DFT results

Au3 Ni1 (No. 123) | EAM (force field) | lowest optical phonon at the zone centre (negative if imaginary) 65.11 cm⁻¹
NaAgSeTe2 (C2/c) | HSE06 | volume 30.9 Å³/atom
N1 V1 (No. 139), with the lattice vectors of FeN | HSE06 | density of states within about 0.4 eV of the Fermi level 0.736 states/eV per atom | highest zone-centre vibration of the computed cell 435.9 cm⁻¹
Ta3Li2 (I4/mmm) | PBEsol | density of states within about 0.2 eV of the Fermi level 0.741 states/eV per atom | shear modulus (Hill average) 33.69 GPa | Young's modulus (Hill average) 86.45 GPa | elastic constant C11 134.5 GPa | elastic constant C12 81.14 GPa | elastic constant C13 39.59 GPa